Simulation summary

With PET-MAD-S 1.6 (machine-learned potential), we obtain for RbLiGeF6 in P312 a shear modulus (Hill average) of 15.08 GPa, a Young's modulus (Hill average) of 38.97 GPa, an elastic constant C11 of 53.34 GPa, an elastic constant C12 of 20.63 GPa, an elastic constant C13 of 19.45 GPa and an elastic constant C33 of 55.55 GPa.

Calculations on Cu2LaLuO2Te2 in P4mm with MACE-MPA-0+D3(BJ) (machine-learned potential) yield a shear modulus (Hill average) of 21.25 GPa, a Young's modulus (Hill average) of 57.53 GPa, an elastic constant C11 of 135.8 GPa, an elastic constant C12 of 35.79 GPa, an elastic constant C13 of 44.73 GPa and an elastic constant C33 of 80.54 GPa.

With EAM (force field), we obtain for CoNi3Zr8 in P422 a shear modulus (Hill average) of 36.17 GPa, a Young's modulus (Hill average) of 98.93 GPa, a highest zone-centre vibration of the computed cell of 263.8 cm⁻¹, an energy of mixing from Zr2Co and Zr2Ni in the I4/mcm structure of 0.394 meV/atom, a Poisson's ratio (Hill average) of 0.368 and a longitudinal speed of sound in a polycrystal of 4.810 km/s.

With SevenNet-l3i5 (machine-learned potential), we obtain for Be2HgS4Zn in Cm a shear modulus (Hill average) of 30.69 GPa, a Young's modulus (Hill average) of 80.79 GPa, a Poisson's ratio (Hill average) of 0.316, a longitudinal speed of sound in a polycrystal of 4.993 km/s, a transverse speed of sound in a polycrystal of 2.588 km/s and an elastic Debye temperature of 325.1 K.

With PET-MAD-S 1.6 (machine-learned potential), we obtain for SrNiCl6 in R-3m a shear modulus (Hill average) of 9.55 GPa, a Young's modulus (Hill average) of 24.63 GPa, an elastic constant C11 of 17.23 GPa, an elastic constant C12 of 12.00 GPa, an elastic constant C13 of 23.96 GPa and an elastic constant C33 of 82.48 GPa.

With PET-MAD-S 1.6 (machine-learned potential), we obtain for Cd2HgSTe2 in Imm2 a shear modulus (Hill average) of 8.11 GPa, a Young's modulus (Hill average) of 22.89 GPa, a Poisson's ratio (Hill average) of 0.411, a longitudinal speed of sound in a polycrystal of 2.943 km/s, a transverse speed of sound in a polycrystal of 1.145 km/s and an elastic Debye temperature of 121.9 K.

Calculations on Rb2SSb2Se3 in P1 with PET-OMAD-S (machine-learned potential) yield a shear modulus (Hill average) of 6.68 GPa, a Young's modulus (Hill average) of 17.25 GPa, a Poisson's ratio (Hill average) of 0.292, a longitudinal speed of sound in a polycrystal of 2.356 km/s, a transverse speed of sound in a polycrystal of 1.278 km/s and an elastic Debye temperature of 130.2 K.

With PBEsol, we obtain for HgS2Te2Zn3 in P3m1 a shear modulus (Hill average) of 19.35 GPa, a Young's modulus (Hill average) of 51.92 GPa, an elastic constant C11 of 78.54 GPa, an elastic constant C12 of 41.32 GPa, an elastic constant C13 of 35.80 GPa and an elastic constant C33 of 112.4 GPa.

With PET-OMAD-S (machine-learned potential), we obtain for Cu2GeMgSeTe3 in Cm a shear modulus (Hill average) of 18.48 GPa, a Young's modulus (Hill average) of 49.53 GPa, a highest zone-centre vibration of the computed cell of 270.0 cm⁻¹, an energy of mixing from MgCu2GeSe4 and MgCu2GeTe4 in the I-42m structure of 5.234 meV/atom, a Poisson's ratio (Hill average) of 0.340 and a longitudinal speed of sound in a polycrystal of 3.765 km/s.

With MACE-MPA-0 (machine-learned potential), we obtain for BiLu2O6Sb in R3 a shear modulus (Hill average) of 32.67 GPa, a Young's modulus (Hill average) of 76.64 GPa, a highest zone-centre vibration of the computed cell of 644.4 cm⁻¹, an energy of mixing from LuBiO3 and LuSbO3 in the R3c structure of 18.75 meV/atom, a Poisson's ratio (Hill average) of 0.173 and a longitudinal speed of sound in a polycrystal of 3.249 km/s.

Calculations on BaCu2Mg2 in I4/mmm with MACE-MPA-0 (machine-learned potential) yield a shear modulus (Hill average) of 17.36 GPa, a Young's modulus (Hill average) of 44.71 GPa, an elastic constant C11 of 49.47 GPa, an elastic constant C12 of 24.00 GPa, an elastic constant C13 of 28.63 GPa and an elastic constant C33 of 56.67 GPa.

Calculations on Al3Co4Si in P4/mmm with MACE-MPA-0 (machine-learned potential) yield a shear modulus (Hill average) of 108.1 GPa, a Young's modulus (Hill average) of 275.1 GPa, an elastic constant C11 of 307.5 GPa, an elastic constant C12 of 154.4 GPa, an elastic constant C13 of 150.8 GPa and an elastic constant C33 of 291.3 GPa.

With r2SCAN, we obtain for Cu2InGaO4 in P2/m a shear modulus (Hill average) of 50.04 GPa, a Young's modulus (Hill average) of 135.5 GPa, a Poisson's ratio (Hill average) of 0.354, a longitudinal speed of sound in a polycrystal of 5.918 km/s and a transverse speed of sound in a polycrystal of 2.813 km/s.

Calculations on CaVO2 in R-3m with CHGNet 0.3.0 (machine-learned potential) (remark: not the ground state) yield a shear modulus (Hill average) of 54.20 GPa, a Young's modulus (Hill average) of 139.8 GPa, an elastic constant C11 of 184.5 GPa, an elastic constant C12 of 74.14 GPa, an elastic constant C13 of 77.87 GPa and an elastic constant C33 of 166.9 GPa.

With SevenNet-0 (machine-learned potential), we obtain for C2N2Nb3Ta in P3m1 a shear modulus (Hill average) of 121.2 GPa, a Young's modulus (Hill average) of 316.3 GPa, an elastic constant C11 of 407.3 GPa, an elastic constant C12 of 151.0 GPa, an elastic constant C13 of 183.1 GPa and an elastic constant C33 of 648.6 GPa.

With PET-MAD-S 1.6 (machine-learned potential), we obtain for AgBHg2S4 in Pmn2_1 a shear modulus (Hill average) of 21.54 GPa, a Young's modulus (Hill average) of 58.26 GPa, a Poisson's ratio (Hill average) of 0.353, a longitudinal speed of sound in a polycrystal of 3.826 km/s, a transverse speed of sound in a polycrystal of 1.826 km/s and an elastic Debye temperature of 222.2 K.

Calculations on FeGa2Se4 in I-42m with r2SCAN yield a shear modulus (Hill average) of 24.78 GPa, a Young's modulus (Hill average) of 62.51 GPa, a highest zone-centre vibration of the computed cell of 290.3 cm⁻¹, a largest spin moment on one atom of 3.389 μB, a Poisson's ratio (Hill average) of 0.261 and a longitudinal speed of sound in a polycrystal of 3.919 km/s.

With BEEF-vdW, we obtain for O6PRa2Y in Fm-3m a shear modulus (Hill average) of 84.00 GPa, a Young's modulus (Hill average) of 210.5 GPa, a Poisson's ratio (Hill average) of 0.253, a longitudinal speed of sound in a polycrystal of 5.628 km/s and a transverse speed of sound in a polycrystal of 3.237 km/s.

Calculations on HfLiPtTl in F-43m with PET-OMAD-S (machine-learned potential) yield a shear modulus (Hill average) of 48.80 GPa, a Young's modulus (Hill average) of 130.4 GPa, an elastic constant C11 of 163.1 GPa, an elastic constant C12 of 117.9 GPa, an elastic constant C44 of 81.19 GPa and a Poisson's ratio (Hill average) of 0.337.

With SevenNet-0 (machine-learned potential), we obtain for TaNb3CN3 in P3m1 a shear modulus (Hill average) of 25.69 GPa, a Young's modulus (Hill average) of 74.16 GPa, an elastic constant C11 of 251.7 GPa, an elastic constant C12 of 179.5 GPa, an elastic constant C13 of 202.9 GPa and an elastic constant C33 of 333.6 GPa.

With SevenNet-l3i5 (machine-learned potential), we obtain for GeMgSe4Zn in I-4 a shear modulus (Hill average) of 16.20 GPa, a Young's modulus (Hill average) of 41.93 GPa, an elastic constant C11 of 49.78 GPa, an elastic constant C12 of 29.57 GPa, an elastic constant C13 of 26.21 GPa and an elastic constant C33 of 43.46 GPa.

Calculations on Eu3Mg2Cu2P4 in P-3m1 with MACE-MPA-0 (machine-learned potential) yield a shear modulus (Hill average) of 44.18 GPa, a Young's modulus (Hill average) of 108.3 GPa, an elastic constant C11 of 133.1 GPa, an elastic constant C12 of 41.98 GPa, an elastic constant C13 of 35.86 GPa and an elastic constant C33 of 104.3 GPa.

Calculations on In4N2PSb in P3m1 with PET-OMat-S (machine-learned potential) yield a shear modulus (Hill average) of 19.85 GPa, a Young's modulus (Hill average) of 53.78 GPa, an elastic constant C11 of 85.45 GPa, an elastic constant C12 of 45.39 GPa, an elastic constant C13 of 47.63 GPa and an elastic constant C33 of 107.3 GPa.

With PBEsol, we obtain for AgSbF4 in P4/mmm a shear modulus (Hill average) of 25.14 GPa, a Young's modulus (Hill average) of 68.66 GPa, an elastic constant C11 of 139.6 GPa, an elastic constant C12 of 75.05 GPa and an elastic constant C13 of 57.48 GPa.

With r2SCAN, we obtain for rock-salt BaO in Fm-3m a shear modulus (Hill average) of 37.31 GPa, a Young's modulus (Hill average) of 96.19 GPa, an elastic constant C11 of 132.0 GPa, an elastic constant C12 of 48.01 GPa, an elastic constant C44 of 34.48 GPa and a highest zone-centre vibration of the computed cell of 189.8 cm⁻¹. As measured, it has a shear modulus of 36.7 GPa (rock salt, 280 K, adiabatic, Hill average of single-crystal constants, ultrasonic pulse), a C11 of 126 GPa, a C12 of 48.1 GPa (single crystal, 293 K, ultrasonic) and a C44 of 35.5 GPa (single crystal, 293 K, ultrasonic).

With GFN1-xTB (tight binding), we obtain for Ga2Al2As3Sb in Fmm2 a shear modulus (Hill average) of 22.64 GPa, a Young's modulus (Hill average) of 60.49 GPa, a Poisson's ratio (Hill average) of 0.336, a Vickers hardness (empirical estimate) of 3.418 GPa, a longitudinal speed of sound in a polycrystal of 4.419 km/s and a transverse speed of sound in a polycrystal of 2.196 km/s.

With PET-OMAD-S (machine-learned potential), we obtain for CdRhScZn3 in R3m a shear modulus (Hill average) of 64.78 GPa, a Young's modulus (Hill average) of 165.6 GPa, a highest zone-centre vibration of the computed cell of 331.6 cm⁻¹, a Poisson's ratio (Hill average) of 0.279, a longitudinal speed of sound in a polycrystal of 5.052 km/s and a transverse speed of sound in a polycrystal of 2.799 km/s.

Calculations on Bi2GeIn4S in I-42m with PET-MAD-S 1.6 (machine-learned potential) yield a shear modulus (Hill average) of 18.47 GPa, a Young's modulus (Hill average) of 48.30 GPa, an elastic constant C11 of 57.58 GPa, an elastic constant C12 of 33.72 GPa, an elastic constant C13 of 34.30 GPa and an elastic constant C33 of 57.06 GPa.

Calculations on BaSrScAsO6 in F-43m with PBEsol yield a shear modulus (Hill average) of 105.5 GPa, a Young's modulus (Hill average) of 260.5 GPa, an elastic constant C11 of 295.4 GPa, an elastic constant C12 of 97.27 GPa and an elastic constant C44 of 110.0 GPa.

With PBEsol, we obtain for F4KTl3 in Pm a shear modulus (Hill average) of 7.35 GPa, a Young's modulus (Hill average) of 19.61 GPa, a Poisson's ratio (Hill average) of 0.334, a longitudinal speed of sound in a polycrystal of 2.006 km/s, a transverse speed of sound in a polycrystal of 1.002 km/s and an elastic Debye temperature of 122.0 K.

With optPBE-vdW, we obtain for FeMnNbSn in F-43m a shear modulus (Hill average) of 98.80 GPa, a Young's modulus (Hill average) of 253.7 GPa, an elastic constant C11 of 327.2 GPa, an elastic constant C12 of 129.5 GPa, an elastic constant C44 of 98.77 GPa and a Poisson's ratio (Hill average) of 0.284.

Calculations on YZn3Al4 in P4/mmm with PET-MAD-S 1.6 (machine-learned potential) yield a shear modulus (Hill average) of 50.08 GPa, a Young's modulus (Hill average) of 126.2 GPa, an elastic constant C11 of 150.9 GPa, an elastic constant C12 of 44.62 GPa, an elastic constant C13 of 57.62 GPa and an elastic constant C33 of 169.3 GPa.